Computed values

We ran r²SCAN+rVV10 on a gain peak (mostly the Hf-H stretch of HfH bonded to four O) in the infrared difference spectrum (after less before, reacting groups only, field normal to the surface, 20 cm-1 line width) of the step O-Hf(OMe)3* → O-HfH(OMe)2* + H2C=O (earlier: Hf(OMe)4 monomer binds at O-H and loses OMe as MeOH) on hydroxylated α-cristobalite SiO₂(101) (single silanols, 4.9 OH/nm²) (supercell cross-section 1.6 nm²) (remark: such values missed their lab check in r2SCAN+rVV10; the product may have lower forms) and found that its harmonic wavenumber is 1726 cm⁻¹. When a Cl_Se center in orthorhombic diantimony triselenide (Pnma) (substitutional on Wyckoff letter c (multiplicity 4), antimony coordination number 3, mean neighbour distance 2.76 Å) is calculated with HSE06, the nearest-neighbour Cl–Sb distance, charge state +1 is 2.73 Å, the displacement of Cl from the lattice site in charge state +1 is 0.17 Å, the nearest-neighbour Cl–Sb distance, charge state -1 is 2.61 Å and the displacement of Cl from the lattice site in charge state -1 is 0.18 Å. We ran r²SCAN on HSE06 geometries on Y on Al's site next to a vacancy of N in wurtzite AlN (P63mc) (charge +2, spin 1/2, about Cs symmetry, nucleus: N with 4 Al at 1.84 to 1.92 Å, 1.84 Å from the atom with the most spin, mean of 2 alike) (remark: in a test radical the isotropic part was over 25% off the all-electron value) and found that its ¹⁴N isotropic hyperfine coupling constant is 9.06 MHz and its ¹⁴N anisotropic hyperfine constant b (A∥ = a + 2b) is 2.15 MHz. When an interstitial O2 molecule in amorphous Ga-Zn oxide (Ga:Zn = 2:1) (charge 0, as a triplet O2 molecule, with O bonded to no metal, and O bonded to no metal) is calculated with r2SCAN (remark: a learned potential made the glass), the highest harmonic wavenumber of the defect with the host atoms frozen is 1593 cm⁻¹ and the average Bader effective charge of the O in question is -0.04 e. We ran r²SCAN on r²SCAN+rVV10 geometries on a C atom (bonded to 3 C, and to W of the surface) of intact adsorbed Pt(MeCp)Me3 on bare W(110) slab (surface coverage 0.88 nm⁻²) (remark: partly dissociated, with a bond stretched by over 18%; at best metastable, as a reacted form is lower) and found that its atoms-in-molecules (AIM) charge on C in the ground state is -0.21 e, its QTAIM charge of C in the presence of the core hole, including the hole's charge is -1.18 e and its adsorbate's uptake of Bader electrons in response to core ionisation (overstates the charge transfer) is 0.88. When the Ti_Zr-Hf_Zr complex in m-zirconium(IV) oxide (charge -1, spin 1/2, about C1 symmetry, nucleus: O with 1 Hf at 2.12 Å, 1 Ti at 2.18 Å and 2 Zr at 2.23 Å, 2.18 Å from the atom with the most spin) is calculated with HSE06, the ¹⁷O A_iso is 1.57 MHz, the axial component of the ¹⁷O hyperfine tensor, (A∥ − A_iso)/2 is -2.08 MHz, the ¹⁷O nuclear quadrupole coupling e²Qq/h is 0.72 MHz, the asymmetry parameter η is 0.65, the net spin within the atom's Voronoi cell is 0.014 electrons and the net p-electron spin within the atom's projector augmented-wave sphere is 0.001 electrons. We ran r2SCAN on a Ga atom (bonded to 4 O; 3.21 Å from the defect) at an O vacancy holding one H (charge -1; as H on metal; the missing O was bonded to 1 In, 1 Ga and 1 Zn; nearest metals Ga at 1.6 Å, Zn at 1.7 Å, In at 2.5 Å, Zn at 3.2 Å and Ga at 3.2 Å) in amorphous 1:2:1 indium-gallium-zinc oxide (remark: not checked against measurements; a learned potential made the glass; metals trap two of the electrons, and in HSE06 such forms are almost never as stable as charge +1; without the cell's charged background, about 0.2 eV higher per unit of positive charge; with the core hole its sign may differ) and found that its Ga 1s binding energy shift in the initial-state approximation, relative to the Ga mean in the pristine film is 0.22 eV and its Ga 1s BE shift (initial state only, same atom, defective minus pristine) is -0.20 eV. When polar Pca2₁ HfO₂ with cation-site fractions of 6.25% Y and 3.12% Mo (unstressed, disorder represented by a single Hf₂₉Y₂MoO₆₄ quasirandom cell) is calculated with r²SCAN+rVV10 (remark: not checked against measurements), the calculated VBM–CBM gap (counting any defect levels) is 2.1 eV. When an ordered alloy with silicon at a site fraction x = 1/8 on the phosphorus sublattice of indium monophosphide (F-43m) (neutral In₈P₇Si supercell, space group F-43m, uniaxial tension along [111], all other stress components relaxed) is calculated with PBEsol (remark: not checked against measurements; earlier instabilities weren't tested), the ideal tensile strength σ_ideal at the first Cauchy stress maximum is 12.2 GPa, the engineering tensile strain at peak stress is 17.5 % and the change in ideal tensile strength relative to the pure host is -2.8 %. We ran r²SCAN+rVV10 on the reaction Si3H8(g) → Si3H7* + H* (dissociative adsorption) at neighbouring atoms of two dimers in one row (bare Si and bare Si) on otherwise H-covered Si(001)-2×1 (2.36 nm² cell) and found that its d(Si–Si) at the TS (bond formed) is 3.22 Å, its transition-state interatomic distance of the H–Si bond made in the reaction is 1.69 Å, its R(Si-H) in the transition-state geometry, bond broken is 1.67 Å and its lower bound on the imaginary frequency of the transition state is 61 cm⁻¹. We ran HSE06 on a Ni_La center in A-type lanthanum sesquioxide (charge 0, spin 3/2, about C3v symmetry, nucleus: Ni with 4 O at 1.86 to 1.94 Å, part of the defect and with the most spin) and found that its net spin within the atom's Voronoi cell is 2.076 electrons, its spin-up minus spin-down s occupation in the atom's PAW sphere is 0.006 electrons, its net p-electron spin within the atom's projector augmented-wave sphere is 0.027 electrons and its d contribution to the site's PAW-sphere spin magnetisation is 1.986 electrons. We ran RPBE on r²SCAN geometries on nickel diffusion by exchange with a vacancy in zirconium disilicide (Cmcm) (Zr-site substitution with a V_Zr partner, c < a < b setting) (remark: not checked against measurements) and found that its binding energy of the solute–vacancy pair (positive values mean binding) is 0.43 eV.